Calculated properties

[DFT-LDA] tetragonal O6Sr2TiZr [No. 123]: average volume per atom = 13 Å3/atom
[r²SCAN] zircon-type BO4Ta (100), 9.3 Å film: ionization potential = 7.6 eV